Computed values

We ran r²SCAN on Ga2ScY5O2 (Amm2) and found that its bulk modulus K is 85 GPa. When Al3NiCo3 (R3m) is calculated with PBEsol, the formation energy is -0.07 eV atom⁻¹.